Calculated properties

formula, system, theory, remark, electronic contribution to the reaction energy [eV], Gibbs free energy change at 200 °C for gaseous reactants and products each at 1 bar [eV], Gibbs free energy change at 300 °C for gaseous reactants and products each at 1 bar [eV], Gibbs free energy change at 400 °C for gaseous reactants and products each at 1 bar [eV]
overall ALD reaction MoF6(g) + 3 CH3CH(CH3)OH(g) → Mo(s) + 3 CH3C(CH3)O(g) + 6 HF(g), -, r2SCAN+rVV10//rev-vdW-DF2, "this method missed its lab check, putting depositions too far uphill", 4.11, 0.08, -0.68, -1.45
the reaction Ru(CH3)Cp(CO)2(g) + CH3OH(g) → Ru(s) + CpH(g) + HCHO(g) + 2 CO(g) + CH4(g), -, RPBE//rev-vdW-DF2, "this method missed its lab check, putting depositions too far uphill", 1.78, -0.51, -0.93, -1.34
reaction Co(CO)3(NO)(g) + 4 SiH2I2(g) → CoSi2(s) + 2 SiI4(g) + 3 CO(g) + 4 H2(g) + NO(g), -, optB88-vdW//rev-vdW-DF2, "this method missed its lab check, putting depositions too far uphill", 2.28, -0.61, -1.14, -1.68
reaction RhH(PF3)4(g) + AlI3(g) + H2(g) → RhAl(s) + 4 PF3(g) + 3 HI(g), -, r2SCAN+rVV10//rev-vdW-DF2, "this method missed its lab check, putting depositions too far uphill", 3.31, 0.13, -0.47, -1.05
reaction 1/2 [IrCl3]2(g) + 3/2 SiH4(g) → Ir(s) + 3/2 SiCl2(g) + 3 H2(g), -, r2SCAN+rVV10//rev-vdW-DF2, "this method missed its lab check, putting depositions too far uphill", -1.89, -3.60, -3.92, -4.24
reaction Rh(EtCp)(cod)(g) + 39/2 HCHO(g) → Rh(s) + 39/2 CO(g) + 15 CH4(g), "cod: 1,5-cyclooctadiene", r2SCAN+rVV10//rev-vdW-DF2, "this method missed its lab check, putting depositions too far uphill", -7.88, -18.08, -20.08, -22.06
reaction 2 MoOCl4(g) + 14/3 SiH3Cl(g) → MoSi2(s) + MoO2Cl2(g) + 8/3 SiCl4(g) + 7 H2(g), -, RPBE//rev-vdW-DF2, "this method missed its lab check, putting depositions too far uphill", -4.93, -6.75, -7.08, -7.42
the reaction Ni(CH2CHCH2)2(g) + 2 SiH2I2(g) → NiSi2(s) + 3 C2H2(g) + 4 H2(g) + 2 I2(g), -, rev-vdW-DF2, "this method missed its lab check, putting depositions too far uphill", 7.47, 3.14, 2.38, 1.61
reaction Ir(acac)3(g) + AlI3(g) + 21/2 H2(g) → IrAl(s) + 15/2 C2H4(g) + 3/2 I2(g) + 6 H2O(g), acac: acetylacetonate, RPBE//rev-vdW-DF2, "this method missed its lab check, putting depositions too far uphill", -1.07, -3.13, -3.80, -4.43